DFT results

| compound | system | theory | remark | +1/0 trap level above the valence band edge of amorphous ZrO$_2$ [eV] |
|---|---|---|---|---|
| an O vacancy near the interface of amorphous ZrO2 on amorphous Al2O3 | 1.9 Å into the amorphous Al2O3 from interface 1 | HSE06 | one site in one model; a metastable level; includes a wider rearrangement of the stack; this method missed its lab check | 2.98 |